DFT results

3C-SiC in F-43m, interstitial W by DD-RSH-CAM (remark: a lower state may be missing; spin-orbit coupling matters here, and is left out; less sure for a partly filled d or f shell; this method missed its lab check) -> transition level above valence band (+4/+3) 0.40 eV, transition level below conduction band (+4/+3) 2.04 eV, transition level above valence band (+3/+2) 0.81 eV, transition level below conduction band (+3/+2) 1.63 eV, transition level above valence band (+2/+1) 1.19 eV, transition level below conduction band (+2/+1) 1.25 eV
hexagonal La₂O₃ in P3̄m1, Arᵢ defect by HSE06 (remark: the carriers may be the host's own; a lower state may be missing; the guest may have taken a host atom's site; r2SCAN misplaces the host's 4f levels; the host's gap may be too narrow; this method missed its lab check) -> transition level above valence band (+2/0) 1.36 eV, transition level below conduction band (+2/0) 3.92 eV
Ge substituting for Se in free-standing monolayer 1T-PtSe₂ by dielectric-dependent range-separated hybrid r2SCAN (remark: such values missed their lab check) -> transition level above valence band (+1/0) 0.35 eV, transition level below conduction band (+1/0) 2.12 eV, transition level relative to the vacuum level (+1/0) -6.09 eV, transition level above valence band (0/-1) 1.73 eV, transition level below conduction band (0/-1) 0.74 eV, transition level relative to the vacuum level (0/-1) -4.71 eV
Se substituting for Sn in free-standing monolayer 1T-SnSe₂ by dielectric-dependent range-separated hybrid r2SCAN (remark: such values missed their lab check) -> transition level above valence band (0/-1) 2.41 eV, transition level below conduction band (0/-1) -0.05 eV, transition level relative to the vacuum level (0/-1) -4.64 eV
GaN, As_Ga defect, total magnetization (μB): 1 for q = +1, 0 for q = 0 by DD-r2SCAN (remark: one charge is never the lowest (negative U)) -> transition level above valence band (+1/0) 2.68 eV, transition level below conduction band (+1/0) 1.01 eV [lab value: GaN (P63mc): defect level above the valence band 0.6 eV (for As, donor-like state, approximate value)]
Si, Be_Si defect by r2SCAN with HSE06 band edges -> transition level above valence band (-1/-2) 0.47 eV, transition level below conduction band (-1/-2) 0.67 eV
substitutional Mo–Se vacancy complex, with Mo at the W site, in freestanding monolayer 2H-WSe₂ by dielectric-dependent range-separated hybrid r2SCAN (remark: such values missed their lab check) -> transition level above valence band (0/-1) 1.77 eV, transition level below conduction band (0/-1) 0.81 eV, transition level relative to the vacuum level (0/-1) -4.00 eV
beta-Si3N4 in P63/m, interstitial O, in its lowest form at each charge by DD-r2SCAN (remark: a doubtful state; not checked against measurements) -> transition level above valence band (0/-2) 2.96 eV, pressure coefficient of the transition level's height above the valence band (0/-2) 4 meV/GPa, pressure coefficient of the transition level's depth below the conduction band (0/-2) 10 meV/GPa
monoclinic HfO2 in P21/c, Cr on Hf's site, net spin 1 μB at charge +1 and 2 μB at charge 0 by HSE06 -> transition level above valence band (+1/0) 0.73 eV, transition level below conduction band (+1/0) 4.99 eV
gamma-InSe in R3m, Sn_Se defect, substitutional site 3a, coordination number 3 with In ligands, mean bond length at the site 2.65 Å by DD-RSH-CAM -> transition level above valence band (0/-1) 0.86 eV, transition level below conduction band (0/-1) 0.58 eV
GaInZnO₄ in R3m, Zr_In defect by HSE06 + a hydrogenic model with r2SCAN's band mass (remark: less sure for a partly filled d or f shell; the host's gap may be too narrow; this method missed its lab check) -> transition level above valence band (+1/0) 3.01 eV, transition level below conduction band (+1/0) 0.03 eV
Si on Te's site in free-standing monolayer 2H-MoTe2 by HSE06 (remark: depends on the cell's size; such values missed their lab check) -> transition level above valence band (+1/0) -0.15 eV, transition level below conduction band (+1/0) 1.72 eV, transition level relative to the vacuum level (+1/0) -5.37 eV
rhombohedral YOF in R-3m, P on Y's site by DD-RSH-CAM (remark: the host's gap may be too wide) -> transition level above valence band (+2/0) 5.54 eV, transition level below conduction band (+2/0) 2.99 eV
hexagonal GeO₂, Moᵢ defect by HSE06 (remark: a lower state may be missing; less sure for a partly filled d or f shell; a charge may not be stable; an unsure finite-size correction; the carriers may be the host's own; the host's gap may be too narrow; this method missed its lab check) -> transition level above valence band (+6/+5) 0.23 eV, transition level below conduction band (+6/+5) 5.63 eV
Si_B in free-standing monolayer h-BN by r2SCAN+rVV10+SOC (remark: such values missed their lab check) -> transition level above valence band (+1/0) 1.05 eV, transition level relative to the vacuum level (+1/0) -4.99 eV, transition level above valence band (0/-1) 3.90 eV, transition level relative to the vacuum level (0/-1) -2.14 eV
wurtzite BeO, Ge_Be defect by DD-RSH-CAM (remark: the host's gap may be too wide) -> transition level above valence band (+2/0) 6.72 eV, transition level below conduction band (+2/0) 4.95 eV, transition level above valence band (0/-1) 8.73 eV, transition level below conduction band (0/-1) 2.94 eV, transition level above valence band (-1/-2) 9.10 eV, transition level below conduction band (-1/-2) 2.58 eV